DFT results

With GGA-PBEsol, we obtain for Ag1 Au1 Pt1 Ti1 in I$\bar{4}$m2 a (ρλ)_avg over directions of 22.87 10⁻¹⁶ Ω m², a ρ$_{0λ}$ within the basal plane of 20.12 10⁻¹⁶ Ω m², a ρλ along the c-axis of 31.48 10⁻¹⁶ Ω m², a polycrystalline Poisson's ratio ν (Hill average) of 0.368, an isotropic aggregate V$_{P}$ of 4.262 km/s and an isotropic aggregate V$_{S}$ of 1.946 km/s.
With GGA-PBEsol, we obtain for Fe1 Ga1 Mn1 Ni1 in F$\bar{4}$3m (remark: without LO-TO splitting) a maximum zone-center phonon frequency (no LO-TO splitting) of 262 cm-1.
Calculations on Hf1 O8 Si1 Ti2 in Cmm2 with PBEsol0 yield a calculated minimum vertical band gap of 4.113 eV.
Calculations on Fe1 Nb2 O9 Sr3 in P$\bar{3}$m1 with GGA-PBEsol yield an E$_{form}$ of -2.8 eV atom⁻¹.
With r2SCAN+rVV10, we obtain for VAu7 in Fm-3m an atomic volume of 17 A^3/atom.
Calculations on Ag2CdSiSe3Te in Cm (+3% biaxial strain in the (100) plane) with r2SCAN meta-GGA yield an atomic volume of 28 A^3/atom.
With SevenNet-l3i5 (machine-learned potential), we obtain for Ca4 Se1 Te3 in Cmmm a lowest Γ-point phonon frequency excluding acoustic modes (imaginary reported as negative) of 48.89 cm-1.
Calculations on In1 La2 N1 Y1 in P4/mmm with rMS-RPBEl yield a density of states within about 0.4 eV of the Fermi energy of 0.478 states/eV per atom.